Calculated properties

a V_O–N complex near the m-HfO2(001)/a-SiO2 interface (distance to interface 1 = 2.5 Å, in m-HfO2) was studied in DFT-HSE06 (remark: one site in one model; includes a wider rearrangement of the stack; this method missed its lab check), where its ε(+5/+4) − E_VBM (monoclinic HfO2) equals 0.06 eV, its ε(+4/+3) − E_VBM (monoclinic HfO2) equals 0.87 eV and its ε(+3/+2) − E_VBM (monoclinic HfO2) equals 1.19 eV. Sb interstitial in a-W2C (optimized from starting points in the largest free-volume pockets, avg. over sites) was studied in RPBE on r2SCAN geometries (remark: not checked against measurements; a learned potential made the glass; an estimate, as the glass settled further at some sites), where its E_sol (ref. bulk Sb) equals 2.65 eV. Within r2SCAN on HSE06 geometries, the complex formed by an Au substitutional and a Sn substitutional in silicon (charge 0, spin 1/2, about Cs symmetry, nucleus: Sn with 3 Si at 2.54 to 2.55 Å and 1 Au at 2.67 Å, part of the defect, 3.83 Å from the atom with the most spin) (remark: the isotropic part lacks core polarization) is found to have a ¹¹⁹Sn isotropic hyperfine parameter of 59.6 MHz and an anisotropic ¹¹⁹Sn hyperfine coupling constant b (A∥ = a + 2b) of 10.3 MHz. The complex formed by substitutional Li on the Al site and substitutional Mg on the Al site in aluminum nitride (charge 0, spin 3/2, about Cs symmetry, nucleus: Al with 4 N at 1.87 to 1.89 Å, 5.0 Å from the atom with the most spin, mean of 2 alike) was studied in DFT-HSE06, where its ²⁷Al quadrupolar coupling constant equals 3.66 MHz, its η equals 0.51, its net spin within the atom's Voronoi cell equals -0.002 electrons, its s-orbital spin population in the atom's PAW sphere equals -0.003 electrons, its p-projected spin magnetization within the atom's PAW sphere equals -0.005 electrons and its d-orbital spin population in the atom's PAW sphere equals 0.004 electrons. Within DFT-PBEsol, Zn at the Mo/β-Si3N4 coincidence phase boundary, (110) plane of Mo against (0001) plane of β-Si3N4 (1 solute per 1.05 nm², 15:2 surface unit cell match, twist angle 19.5°, Si3N4 strain 3.6% and 1.5%) (remark: the same calculation in r2SCAN missed its lab check; an idealized interface, with no sites tried inside the Si3N4; the fracture surfaces are metastable) is found to have a Rice-Wang change in work of separation per solute atom, solute on the Mo fracture surface (negative if embrittling) of -0.31 eV. Within HSE06+D3(BJ)//r2SCAN+rVV10, Sb_6/hydroxylated α-Al2O3(0001) with 15.3 μ-OH per nm² (not reacted with the substrate) (remark: the same calculation in r2SCAN+rVV10 missed its lab check; the flat form isn't level) is found to have a total energy difference, heaped or upright configuration minus flat-lying configuration of -1.79 eV. Substitutional Rh on the C site in 4H-silicon carbide (4H, C(k) site, q = -1, off-center Rh, no phonon-carrier scattering, n_def = 1×10²⁰ cm⁻³, BTE-RTA at 300 K) was studied in r2SCAN + T-matrix and Boltzmann transport (remark: this method missed its lab check on dopants that give free carriers; the defect's scattering is probably a little low), where its phonon frequency f_50 at 50% of the accumulated κ_ph equals 2.4 THz and its phonon mean free path (MFP) at which cumulative κ reaches 50% of the total equals 1300 nm. Within LAK ΔSCF on r2SCAN geometries, the nearest metal to an H on metal at interstitial H (charge -1) in amorphous indium gallium zinc oxide with an atomic ratio of In:Ga:Zn = 4:2:3 (remark: not checked against measurements; a learned potential made the glass; without the cell's charged background, about 0.2 eV higher per unit of positive charge; some sites include a lasting rearrangement of the glass; most sites probably have a lower form) is found to have a mean Zn 2p core-level binding-energy shift over 8 Zn sites (relative to the Zn mean in the defect-free film) of -0.03 eV.